With ωB97M-V//ωB97X-D3(BJ), we obtain for gaseous Fe(iPr-amd) (name: (N,N'-diisopropylacetamidinato)iron) (remark: not checked against measurements) a vertical detachment energy (VDE) of the anion of 0.67 eV. Calculations on a regular Si-N bond near the interface of Si2N2O on Si(001) (2.2 Å into the amorphous Si2N2O from interface 1, total charge 0, reaction: Si-N + HF → Si-F + H-N) with HISS (remark: one path at one site in one model; the bonds that change differ from those named; may include a change elsewhere in the stack; more than one step, with one saddle converged; not checked against measurements) yield a ΔETS vs. neutral site + HF(g) of 1.55 eV. Calculations on the gas-phase reaction CH3CHCHN(CH3)CH3 → CH3CHCHNCH3 + CH3 with CCSD(T)//PBE0-D3(BJ) yield a molar reaction enthalpy at 298 K of 273.7 kJ/mol. Calculations on ligand substitution in aqueous medium ([TaO(OH)₃(H₂O)₂] + C₄H₆O₆ ⇄ [Ta(C₄H₄O₆)(OH)₃(H₂O)] + 2 H₂O) (ligand, in any protonation state: L-tartrate) with PBE0-D3(BJ)/SMD//B3LYP-D4 with no outer waters (remark: not checked against measurements, and ωB97M-V/SMD's mean absolute error on binding constants is 8.1 log units) yield a log Keq at 25 °C of 12.9. With harmonic transition-state theory on optB88-vdW//rev-vdW-DF2, we obtain for AlH(N(CH₃)₃)* decomposition to AlH* and N(CH₃)₃* over Ni(111) (remark: the same calculation in rev-vdW-DF2 missed its lab check on barriers; only an estimate, as no saddle converged; further bonds break past the saddle) a log10 of the rate constant of the forward reaction in s⁻¹ at 200 °C of 2.3, a log10 of the rate constant of the forward reaction in s⁻¹ at 300 °C of 4.3, a log10 of the rate constant of the forward reaction in s⁻¹ at 400 °C of 5.8 and a log10 kb (s⁻¹ per site, unit coverages) at 300 °C of 5.0. Calculations on a Zr atom (bonded to 5 O at 2.03 to 2.39 Å and 1 Ti at 3.63 Å; 2.7 Å into the orthorhombic Hf0.5Zr0.5O2 from the electrode's outer plane that the polarization points towards) in a stack of orthorhombic Hf₀.₅Zr₀.₅O₂ capacitor with TiN(111) electrodes with r²SCAN ΔSCF (remark: atoms' shifts narrowly missed their lab check; one small model of the interface; the stack's own moments are left out; a final state screened by an electron from the metal, up to 1 eV under the poorly screened one; the oxide's binding energies are probably too high) yield a Zr 3d core-level shift relative to the free ZrF₄ molecule (solid BE from EF, molecular BE from E_vac) of -10.43 eV. With r²SCAN+rVV10, we obtain for an inhibitor layer of diethyl disulfide (bound by Et2S2 → Et2S2*) on amorphous HfO₂ with 6.7×10¹⁴ OH/cm² (surface cell area 1.19 nm²) (remark: this method missed its lab check on layers' densities and losses; one more molecule would fit; one patch of a glass that a learned potential made; this layer may not form) a saturation density of molecules, until sites are exhausted or further molecules bind over 0.5 eV more weakly than the first of 0.8 molecules per nm². With optB86b-vdW on r²SCAN geometries, we obtain for silicon diffusing by the vacancy mechanism in TaC (Fm3̄m) (occupying the C lattice site, associated with a missing C atom) (remark: not checked against measurements) a solute–vacancy binding enthalpy at 0 K (positive when the pair is bound) of 0.16 eV. With r²SCAN+rVV10, we obtain for an F atom (bonded to Ru of the surface; one of 2 alike) of reacted F2 (split into 2 × F (on Ru)) on O-precovered Ru(0001) (0.25 ML, hcp sites, 2×2) (coverage 0.99 × 10¹⁴ cm⁻²) (remark: other products may be lower) an adsorbate–substrate bond distance d(F–Ru) of 1.92 Å and a height z (z = 0 at the top heavy atom of the adsorbate-free surface) of 0.7 Å. Calculations on a stack of WSe2, MoSe2 and WSe2 (bottom to top) in AbA CaC AcA stacking (sites lettered from the bottom, anions in capitals, strained to a common lattice) with HSE06 on r²SCAN+rVV10 geometries (remark: not checked against measurements) yield a valence band edge Ev at the zone centre relative to the vacuum above the top surface of -5.384 eV, a layer-resolved VBM weight (layer 1, numbered bottom to top) of 31 %, a layer-resolved VBM weight (layer 2, numbered bottom to top) of 49 %, a layer-resolved VBM weight (layer 3, numbered bottom to top) of 20 %, a K-point conduction-band minimum (CBM) measured from the upper-surface vacuum level of -3.786 eV and a layer-resolved CBM weight (layer 1, numbered bottom to top) of 0.00 %. With r²SCAN+rVV10, we obtain for a surface Si atom (bonded to 3 N, and to O of the adsorbate; 2.3 Å below the adsorbate-free surface's top heavy atom) beside reacted O2 (split into O (on N) and O (on Si)) on NH₂/NH-terminated a-Si₃N₄ (4.3 NH₂ nm⁻², 4.3 NH nm⁻²) (coverage 0.86 × 10¹⁴ cm⁻²) (remark: one small patch, and a learned potential made the glass; the surface is metastable, as it has a lower form; other products may be lower) a shortest Si–N bond length of 1.69 Å, a longest Si–N bond of 1.74 Å and a distance from surface Si to the bonded O atom of the adsorbate of 1.67 Å. With HSE06+D3(BJ)//r²SCAN+rVV10, we obtain for Au4 cluster adsorbed on monolayer WSe₂ (non-reacted adsorption configuration) (remark: the same calculation in r2SCAN+rVV10 missed its lab check) an energy of the heaped or upright form less the flat-lying form of -0.65 eV. Calculations on an isolated pair of neutral O and Sb atoms (lowest electronic state found, classical scattering by the repulsive part of the potential, O striking Sb at rest, by laboratory energy) with scalar-relativistic r²SCAN (remark: not checked against measurements) yield a stopping cross section due to elastic nuclear collisions at 113 eV of 72.8 eV Å², a stopping cross section due to elastic nuclear collisions at 339 eV of 128 eV Å², a stopping cross section due to elastic nuclear collisions at 1131 eV of 210 eV Å² and a stopping cross section due to elastic nuclear collisions at 3394 eV of 286 eV Å². With harmonic transition-state theory on rev-vdW-DF2, we obtain for H loss from SiH₃N(CH₃)₂* to give SiH₂N(CH₃)₂* and H* on the Si-terminated (101̄1) facet of hexagonal-phase MoSi₂ (remark: this method missed its lab check on barriers) a log10 of the rate constant of the forward reaction in s⁻¹ at 200 °C of 6.1, a log10 of the rate constant of the forward reaction in s⁻¹ at 300 °C of 7.0, a log10 of the rate constant of the forward reaction in s⁻¹ at 400 °C of 7.6 and a common logarithm of the reaction probability per molecule striking the surface from the gas at 300 °C of -4.9. With HSE06 on r²SCAN+rVV10 geometries, we obtain for B-doped wurtzite GaN with B on 12.5% of cation sites (stress-free, one Ga₄₂B₆N₄₈ SQS, most favourable unconstrained ferroelectric reversal path identified in a cell of 48 f.u.) a computed band-gap energy (at the transition state) of 3.49 eV. Calculations on the gas-phase dissociative ionization e⁻ + TeHMe → TeH + CH3⁺ + 2 e⁻ with B2GP-PLYP-D3(BJ)//ωB97X-D3(BJ) (remark: not checked against measurements) yield a 0 K thermochemical threshold energy of 11.91 eV. Calculations on a magnesium-vacancy complex (MgTa–VTa) in bcc Ta (ground-state configuration along the migration path) with RPBE (remark: a rival form or path lies close; the same calculation in PBEsol missed its lab check) yield an algebraically smallest eigenvalue of Pij, the elastic dipole tensor (positive if the crystal expands) of -8.3 eV, an intermediate principal elastic dipole component (sign convention: positive = expansive) of -6.5 eV and a highest principal component of the elastic dipole tensor, P_max (positive for expansion of the host) of -6.5 eV. With hybrid DFT (HSE06), we obtain for H at an interstitial site in amorphous InGaZnO₄ formed by cooling at 3 K/ps (average, 3 sites, each with 1 In + 1 Zn around it) (remark: a learned potential made the glass; probably too shallow; leaves out levels buried in the valence band) a Kohn-Sham eigenvalue of the occupied H state minus E_CBM (q = -1) of -1.97 eV. Calculations on a single gas-phase pair of neutral Mg and Ir atoms (μ < 0 if Ir is δ−, lowest-energy electronic solution found) with scalar-relativistic r²SCAN yield a permanent dipole moment (PDM) at R = 1.2 Å of 2.47 D, a permanent dipole moment (PDM) at R = 1.3 Å of 0.15 D, a permanent dipole moment (PDM) at R = 1.4 Å of -2.01 D, a permanent dipole moment (PDM) at R = 1.5 Å of -2.48 D, a permanent dipole moment (PDM) at R = 1.6 Å of -1.95 D and a permanent dipole moment (PDM) at R = 1.8 Å of -2.82 D. Calculations on the gas-phase dissociative electron attachment e⁻ + SnH2Br → SnH2⁻ + Br with ωB97M-V//ωB97X-D3(BJ) (remark: not checked against measurements) yield a 0 K thermochemical threshold energy of 1.11 eV. With LAK on r²SCAN geometries, we obtain for an O atom (bonded to 2 In and 2 Zn; 3.38 Å from the defect) at interstitial H (charge -1; as H on metal; nearest metals In at 1.8 Å, In at 2.1 Å, Zn at 2.5 Å, Ga at 2.5 Å and Zn at 3.2 Å) in amorphous In-Ga-Zn oxide (In:Ga:Zn = 4:2:3) (remark: such values missed their lab check; a learned potential made the glass; usually not the lowest form at this charge) an oxygen-17 quadrupolar coupling C_Q of 3.44 MHz. With CCSD(T)//ωB97X-D3(BJ), we obtain for gaseous GeCl2 (name: germanium dichloride) a first vertical ionization energy of 10.53 eV. With HISS, we obtain for amorphous indium gallium zinc oxide (In:Ga:Zn = 2:1:1 in atomic ratio) with interstitial fluorine (site where it relaxes to a fluoride ion in the -1 charge state, F coordinated to Zn (2.02 Å) and In (2.13 Å), Fermi level at the CBM, relative to ½F₂) (remark: a learned potential made the glass; not checked against measurements; one site in one model; includes a lasting rearrangement of the glass) a formation energy at charge -1 of -3.49 eV. Calculations on the elementary step Al(C₂H₅)₃* + RuCl₄* → Al(C₂H₅)₃Cl* + RuCl₃* on Al-terminated RuAl(100) with harmonic transition-state theory on RPBE//rev-vdW-DF2 (remark: close to its periodic image, so may depend on the cell's size; only an estimate, as no saddle converged) yield a log10 of the forward rate constant in site⁻¹ s⁻¹ at 200 °C and unit coverages of 7.0, a log10 of the forward rate constant in site⁻¹ s⁻¹ at 300 °C and unit coverages of 8.1 and a log10 of the forward rate constant in site⁻¹ s⁻¹ at 400 °C and unit coverages of 8.8. Calculations on the gas-phase reaction AlMeCl2 → AlMeCl + Cl with a collision-limit estimate on ωB97M(2)//PBE0-D3(BJ) (remark: not checked against measurements) yield a log10 of an upper bound on the high-pressure rate constant in s⁻¹ at 200 °C of -37.7, a log10 of an upper bound on the high-pressure rate constant in s⁻¹ at 300 °C of -28.2 and a log10 of an upper bound on the high-pressure rate constant in s⁻¹ at 400 °C of -21.5. With harmonic transition-state theory on optB88-vdW//rev-vdW-DF2, we obtain for splitting of chemisorbed WOCl₃ into adsorbed WOCl₂ and a chlorine adatom on Si-terminated WSi₂(112) with the tetragonal structure (remark: the same calculation in rev-vdW-DF2 missed its lab check on barriers; the surface itself rearranges) a log10 of the rate constant of the forward reaction in s⁻¹ at 200 °C of 11.9, a log10 of the rate constant of the forward reaction in s⁻¹ at 300 °C of 12.0 and a log10 of the rate constant of the forward reaction in s⁻¹ at 400 °C of 12.2. Calculations on Sb-doped 4H-SiC (P6₃mc, 1.56% of C sites substituted, 7.6×10²⁰ cm⁻³) (ordered neutral h-site dopants, 4 Si neighbors, undoped-host lattice (r2SCAN), site sym. 3m, w/o SOC) with TASK on r²SCAN geometries (remark: not checked against measurements) yield a computed undoped host band gap of 2.955 eV. With optB88-vdW//r²SCAN+rVV10, we obtain for the reaction MoO2Cl2 → MoO2Cl* + Cl* at a full inhibitor layer of butylamine (bound by BuNH2 → C4H10N* + ½ H2; 5.6 per nm²) on clean (100)-oriented TiN surface (surface cell area 1.78 nm²) (remark: not checked against measurements; from a constrained structure, not a true saddle; the inhibitors move aside, over an unknown barrier; the top may be a constrained point on the way into the layer) a saddle-point energy relative to the isolated reactants of -0.14 eV and a change in transition-state energy on inhibition, inhibited minus uninhibited, most favourable site on each surface of 3.34 eV. With PBEsol + Landauer transport, we obtain for the Cu/Ti/Cu trilayer of fcc Cu(111) and hcp Ti(0001), the Ti being 7 atomic planes thick (bottom layer first, near-coincidence cell with 4, 3 and 4 surface unit cells, strain no more than 0.4%, twist angles between neighbouring crystals' close-packed directions θ1 = 30°, θ2 = 30°, leads mutually twinned) (remark: the same calculation in r2SCAN missed its lab check on sharp joins of pure metals; an idealized interface) an AR of 6.23 fΩ m², an average electron reflection coefficient of 87.4 % and a Landauer conductance per unit cross-sectional area of 0.1402 ×10¹⁵ S/m². Calculations on *MoOCl → *MoO + *Cl over Mo(321) with rev-vdW-DF2 (remark: this method missed its lab check) yield an ETS − EIS, with the adsorbed reactant as initial state of 0.11 eV. Calculations on La-doped wurtzite Zn₀.₆₇Mg₀.₃₃O with La on 8.33% of cation sites and charge-compensating vacancies on 4.17% of cation sites (fully relaxed Zn₂₆Mg₁₆La₄O₄₈ supercell, one special quasi-random structure) with hybrid DFT (HSE06) (remark: not checked against measurements) yield an electromechanical coupling factor kt² of 8.9 %. With PBE0-D3(BJ), we obtain for gaseous cyclo[CH2CH2CH2CHCH] a shortest carbon-hydrogen distance of 1.080 Å, a length of the longest C-H bond of 1.10 Å, a d_min(C-C) of 1.330 Å and a maximum C-C bond length of 1.54 Å.